{"compound": "ThNAt", "space_group": "P4/nmm", "method": "r2SCAN+rVV10", "average Bader volume of Th [Å3]": 20.9, "average Bader volume of N [Å3]": 13.9, "average Bader volume of At [Å3]": 47.4}